## LaNbMnGe2 (I-4m2)
PBEsol+DMFT results
calculated electronic band gap: 0.00 eV

## VCr₂Co₄Rh (#139)
GGA-PBEsol results
magnetization M: 0.06 μB per atom

## CaGa₂Sn (100) surface (#62), 10.7 Å film
GGA-PBEsol results
E_surf: 0.69 J m-2

## VMo₂TaS₈ (#187), neutral S interstitial, 36-atom cell
BEEF-vdW results
remark: doubtful: the cells may differ in a second way, such as a distortion that only some of them made, so their differences needn't come from the stated change
DOS near E_F (about ±0.4 eV): 0.322 states/eV per atom
DOS spin polarization near E_F: -18.35 %
net spin magnetisation per cell: 2.389 μB
highest spin moment of any atom: 0.779 μB